Computed values

B-Ta2O5 [C2/c], Li on Ta's site, in the growth that favours it most, with chemical potentials relative to the elements of -3.48 eV for Li and -8.07 eV for Ta
functional: r²SCAN with HSE06 band edges
remark: not checked against measurements
midgap formation energy: 3.68 eV

ZrO2 in space group Pca2₁ (No. 29), stress-free, uniform polarization reversal through the tetragonal structure
functional: DFT-LDA
Ps along c (ΔP/2): 56.4 μC/cm²

F adsorbed on clean Ge(100)-p(2×2) with tilted dimers, 6.3 atoms/nm², reaction HF(g) → F(surface) + 1/2 H2(g), 1.28 nm² surface cell
functional: r²SCAN+rVV10
remark: this method missed its lab check on metals
mean energy of reaction for building up this coverage from zero: -0.94 eV

OH-terminated amorphous HfO2 (6.7 OH nm⁻²), O atom (in CH2O; bonded to C, and to 2 Hf of the surface) of reacted HCHO (turned into CH3O2 (with OH from the slab, on Hf)), adsorption density 0.84 nm⁻²
functional: HSE06 ΔSCF on r²SCAN+rVV10 geometries
remark: its lab check passed, but had no case like this; one small patch, and a learned potential made the glass; other products may be lower
O 1s XPS peak position on a binding-energy scale zeroed at the adsorbate-free surface's vacuum level and calibrated with one measured line: 535.74 eV
ΔBE(O 1s) vs. the substrate peak: 1.39 eV

the gas-phase dissociative electron attachment e⁻ + YCl2(OEt) → YCl(OEt)⁻ + Cl
functional: PBE0-D3(BJ)//ωB97X-D3(BJ)
remark: not checked against measurements
thermodynamic threshold (T = 0 K): 4.22 eV

outdiffusion of oxygen at the TaSi2(10-12) surface with Si termination, adsorbate density 4.9 O nm⁻² (5/cell), subsurface-to-surface path of the weakest-bound atom between its lowest-energy sites, initial depth up to 2.15 Å, remaining adsorbates on the surface
functional: r²SCAN+rVV10 + harmonic transition-state theory on rescaled rev-vdW-DF2 geometries and vibrations
remark: not checked against measurements; the saddle leads to a state with a displaced host atom
common logarithm of the first-order rate constant (s⁻¹) at 200 °C: 5.9
common logarithm of the first-order rate constant (s⁻¹) at 300 °C: 7.2
common logarithm of the first-order rate constant (s⁻¹) at 400 °C: 8.1

SiH2Cl(ads) → SiH2(ads) + Cl(ads) on the Mo(110) surface
functional: r²SCAN+rVV10//rev-vdW-DF2
remark: the same calculation in rev-vdW-DF2 missed its lab check; the saddle is mainly another motion than the bond's breaking
activation barrier relative to the adsorbed reactant: 0.52 eV

SiO2(101) (α-cristobalite) with a surface hydroxyl density of 4.9 nm⁻² in the form of single silanols, etch step (*CH2)2(*O)SiF + HF(g) → (*CH2)(*O)SiF2 + *CH3 (HF breaking the Si-C back bond; CH2 in place of two of the site's O neighbours), 1.63 nm² surface cell
functional: r²SCAN+rVV10
remark: this method missed its lab check on barriers
forward activation barrier starting from the adsorbed reactant: 2.17 eV
ETS relative to the separated reactants: 1.48 eV
reverse activation energy: 2.55 eV

W_5/CoSi2(111) (bare, Si-Co-Si-terminated), most stable flat-lying geometry
functional: r²SCAN+rVV10
minimum intra-cluster W-W bond length: 2.45 Å
shortest bond length to surface Si: 2.46 Å
Bader charge transfer from the cluster to the support (positive when the cluster loses electrons): 1.34 e
net spin magnetisation of the cluster by Hirshfeld partitioning: 0.0 Bohr magnetons
metal–support adhesion energy of the whole cluster, with the free cluster held in its adsorbed shape (positive if bound): 19.98 eV

Si-site As at the commensurate MoSi2(110)/TaN(0001) heterointerface, with tetragonal MoSi2 and Ta-terminated TaN of WC type, substitutional at the Si site under greatest compression, 0.71 nm² per solute, 4:9 supercell matching, rotation 0.1°, in-plane strain in TaN of 2.8% and 2.5%
functional: DFT (r2SCAN)
remark: not checked against measurements; an idealized interface, with no sites tried inside the TaN
solute segregation energy, referenced to a substitutional site in bulk MoSi2 (negative values favour segregation): 0.10 eV

cleavage of the Si–Si bond in the Si cluster model Si(SiH3)(OH)2-SiH3 by aqueous HF2⁻, extra explicit waters: 3, etchant: 1 M, mechanism: associative
functional: ωB97M-V/C-PCM//B3LYP-D4
remark: this method missed its lab check
ΔG‡ at 25 °C (maximum rise in G from the reactants or any prior minimum): 44.7 kJ mol⁻¹
log10 k (Eyring, per bond, k in s⁻¹, 25 °C, 1 M etchant): 5.0

gas-phase dissociative ionization e⁻ + nBuOH → CH3CH2CH2CHOH + H⁺ + 2 e⁻, parent molecule: 1-butanol
functional: PBE0-D3(BJ)//ωB97X-D3(BJ)
thermodynamic threshold (T = 0 K): 17.46 eV

the gas-phase dissociative electron attachment e⁻ + Ga(O2CH)3 → Ga(O2CH)2 + O2CH⁻
functional: r²SCAN-D4//ωB97X-D3(BJ)
remark: not checked against measurements
thermodynamic threshold (T = 0 K): 1.08 eV

B/Y co-substituted AlN in the layered hexagonal phase, kept flat, with cation-site fractions of 16.7% and 16.7%, respectively, fully relaxed Al32B8Y8N48 supercell, one special quasi-random structure
functional: HSE06 on r²SCAN+rVV10 geometries
remark: this method missed its lab check
calculated Eg (counting any defect levels): 3.10 eV

H at an interstitial site in amorphous In-Ga-Zn oxide (In:Ga:Zn = 2:3:1 at. ratio), defect charge -1, hydroxyl bridging Zn and In via its O, with bonds of 1.88 and 2.11 Å respectively, H to next O 1.84 Å
functional: DFT (r2SCAN)
remark: a learned potential made the glass; this method's wavenumbers just missed their lab check
harmonic ν(O-H): 3434 cm^-1
O-H bond length: 0.980 Å
Bader charge of H: 0.61 e

a free-standing (-111) film of 6 cation layers cut from monoclinic (P21/c) HfO2, bare, doped with 1 Ce for Hf per 44 Å² cell, dopants in the middle layers
functional: r²SCAN+rVV10
remark: not checked against measurements
solution energy (taking up fluorite CeO2 and giving off monoclinic HfO2): 1.009 eV per Ce
magnitude of the doping-induced change in the vacuum-level step: 0.04 eV

pristine W(100), one impact of a neutral 8 eV He atom, incident along the normal, on a line that passes 1.86 Å from W at the top and 1.91 Å from W at the top, slab at 0 K
functional: r²SCAN molecular dynamics
remark: not checked against measurements; one trajectory, not a mean
final kinetic energy of the scattered He atom: 6.73 eV
E_out/Ein for reflected He: 84.1 %
off-normal exit angle of the reflected He projectile: 12 °
scattering angle θ of reflected helium (from the direction of incidence): 168 °

Na [Im-3m], r2SCAN structure
functional: DFT (r2SCAN)
G/A (ballistic) across (001): 0.525 ×10¹⁵ S/m²
G/A (ballistic) across (110): 0.525 ×10¹⁵ S/m²
G/A (ballistic) across (111): 0.526 ×10¹⁵ S/m²

low-density a-InGaZnO4 model with ρ = 5.53 g·cm⁻³, O atom (bonded to 1 In, 1 Ga and 2 Zn; to 1 In and 3 Zn without the defect; 3.68 Å from the defect) at an O vacancy holding one H (charge -1; as H on metal; the missing O was bonded to 1 Ga and 2 Zn; nearest metals Ga at 1.6 Å, Zn at 2.4 Å, Zn at 2.8 Å, Zn at 3.3 Å and Ga at 3.3 Å)
functional: DFT (r2SCAN)
remark: such values missed their lab check; a learned potential made the glass; metals trap two of the electrons, and in HSE06 such forms are almost never as stable as charge +1
¹⁷O C_Q: -1.75 MHz
quadrupole asymmetry parameter η: 0.49

loss of one H atom from adsorbed NH2 to the surface, forming NH* and H*, on Al-terminated RuAl(100)
functional: RPBE//rev-vdW-DF2
activation barrier relative to the adsorbed reactant: 1.58 eV

interstitially incorporated Na in amorphous Ta36Si14N50, largest-void insertion with ionic relaxation, mean of the per-site values
functional: PBEsol on r²SCAN geometries
remark: not checked against measurements; a learned potential made the glass; the glass settled further at some sites
formation energy with μ_Na = E(bulk Na): -0.25 eV

Si–F bond cleavage in Si(OH)2F-F via acid hydrolysis with H3O⁺ in water, extra explicit waters: 3, etchant: 1 M, mechanism: associative
functional: LC-ωPBE-D3(BJ)/SMD//B3LYP-D4
remark: this method missed its lab check; probably too high, as the hydronium must stay beside the bond
ΔG‡ at 25 °C (maximum rise in G from the reactants or any prior minimum): 91.5 kJ mol⁻¹
log10 k (Eyring, per bond, k in s⁻¹, 25 °C, 1 M etchant): -3.2

gaseous ZrF4(PH3), name: tetrafluoro(phosphine)zirconium
functional: ωB97M-V//ωB97X-D3(BJ)
contribution of phosphorus 3p atomic orbitals to the molecular orbital that loses an electron on vertical ionization: 60 %
contribution of fluorine 2p atomic orbitals to the molecular orbital that loses an electron on vertical ionization: 18 %
contribution of phosphorus 3s atomic orbitals to the molecular orbital that loses an electron on vertical ionization: 10 %
contribution of hydrogen 1s atomic orbitals to the molecular orbital that loses an electron on vertical ionization: 7 %
RMS radius of the vertically ionized orbital: 1.8 Å

m-phase HfO2(001) contacted on both sides by TaC(001), model's only Hf atom bonded to four O and one Ta in the monoclinic HfO2(001) in a stack
functional: PBEsol on r²SCAN geometries
remark: atoms' shifts narrowly missed their lab check; one small model of the interface; the shift's zero is unsure by a few tenths of an eV; the frozen core made Hf's shifts 21% too large in test molecules
initial-state Hf 4f binding-energy shift (relative to the mean line 3 to 5.5 Å from the metal in the monoclinic HfO2(001)): -0.39 eV